{"compound": "PtAl2", "space_group": "Fm-3m", "system": "fluorite-type structure, under a constant hydrostatic pressure of 8 GPa, in tension along [100], other stresses relaxed, stress and strain counted from the hydrostatic state", "method": "r²SCAN", "remark": "past the first instability in r2SCAN", "strain enthalpy (at 55% tensile strain) [meV/atom]": 1135.5, "strain enthalpy (at 57.5% tensile strain) [meV/atom]": 1223.6, "strain enthalpy (at 60% tensile strain) [meV/atom]": 1310.9, "strain enthalpy (at 62.5% tensile strain) [meV/atom]": 1396.6, "strain enthalpy (at 65% tensile strain) [meV/atom]": 1480.0}
{"compound": "Al", "space_group": "Fm-3m, cubic", "system": "stretched along [111] with all other stress components relaxed to a constant 8 GPa hydrostatic pressure, stress and strain in excess of their hydrostatic values", "method": "r²SCAN", "remark": "past the first instability in r2SCAN", "strain enthalpy (at 17.5% tensile strain) [meV/atom]": 168.3}
{"compound": "RuSi", "space_group": "Pm-3m", "system": "under a constant hydrostatic tension of 2 GPa, in tension along [111], other stresses relaxed, stress and strain counted from the hydrostatic state", "method": "r²SCAN", "remark": "past the first instability in r2SCAN", "strain enthalpy (at 22.5% tensile strain) [meV/atom]": 238.1, "strain enthalpy (at 25% tensile strain) [meV/atom]": 273.1, "strain enthalpy (at 27.5% tensile strain) [meV/atom]": 307.4, "strain enthalpy (at 30% tensile strain) [meV/atom]": 341.1, "strain enthalpy (at 32.5% tensile strain) [meV/atom]": 374.1}
{"compound": "AlAs", "space_group": "F-43m", "system": "under a constant hydrostatic pressure of 8 GPa, in tension along [111], other stresses relaxed, stress and strain counted from the hydrostatic state", "method": "r²SCAN", "strain enthalpy (at 1% tensile strain) [meV/atom]": 1.0, "strain enthalpy (at 2.5% tensile strain) [meV/atom]": 6.4, "strain enthalpy (at 5% tensile strain) [meV/atom]": 25.2, "strain enthalpy (at 7.5% tensile strain) [meV/atom]": 56.1, "strain enthalpy (at 10% tensile strain) [meV/atom]": 98.3, "strain enthalpy (at 12.5% tensile strain) [meV/atom]": 150.8}
{"compound": "Ru", "space_group": "Fm-3m, cubic", "system": "stretched along [100] with all other stress components relaxed to a constant 8 GPa hydrostatic pressure, stress and strain in excess of their hydrostatic values", "method": "r²SCAN", "remark": "past the first instability in r2SCAN", "strain enthalpy (at 25% tensile strain) [meV/atom]": 687.1, "strain enthalpy (at 27.5% tensile strain) [meV/atom]": 786.3, "strain enthalpy (at 30% tensile strain) [meV/atom]": 884.5, "strain enthalpy (at 32.5% tensile strain) [meV/atom]": 979.9}
{"compound": "BAs", "space_group": "F-43m, cubic", "system": "sheared along [11-2] on the (111) plane with hydrostatic pressure held at 4 GPa, remaining stresses relaxed, stress and strain referenced to the hydrostatically compressed crystal", "method": "r²SCAN", "strain enthalpy (at 1.4% shear strain) [meV/atom]": 1.0, "strain enthalpy (at 3.5% shear strain) [meV/atom]": 6.3, "strain enthalpy (at 7% shear strain) [meV/atom]": 24.5, "strain enthalpy (at 10.5% shear strain) [meV/atom]": 53.4, "strain enthalpy (at 14% shear strain) [meV/atom]": 91.2, "strain enthalpy (at 17.5% shear strain) [meV/atom]": 136.0}